First-principles data

Formula  System  Theory  Remark  Result
H interstitial near the amorphous ZrO₂/amorphous Al₂O₃ interface  amorphous ZrO₂ layer, 5.8 Å away from interface 2, bonded to 1 oxygen when the charge is +1 and to 2 zirconium when it is -1  HSE06  one site in one model; a metastable level; the glass itself may hold the carrier; the H stays a proton, with its electrons on the stack's own atoms; its depth differs with its charge; this method missed its lab check  transition level above valence band of amorphous ZrO2 (+1/0) 5.04 eV; transition level below conduction band of amorphous ZrO2 (+1/0) 0.02 eV; transition level above valence band of amorphous Al2O3 (+1/0) 4.67 eV; transition level below conduction band of amorphous Al2O3 (+1/0) 0.77 eV
O interstitial near the amorphous ZrO₂/amorphous SiO₂ interface  amorphous ZrO₂ layer, 0.8 Å away from interface 1, bonded to 2 oxygen when the charge is +2 and to 3 zirconium when it is -2  HSE06  one site in one model; a metastable level; not converged with the cell's size; its depth differs with its charge; this method missed its lab check  transition level above valence band of amorphous ZrO2 (+2/+1) 1.58 eV; transition level below conduction band of amorphous ZrO2 (+2/+1) 3.48 eV; transition level above valence band of amorphous SiO2 (+2/+1) 2.28 eV; transition level below conduction band of amorphous SiO2 (+2/+1) 5.19 eV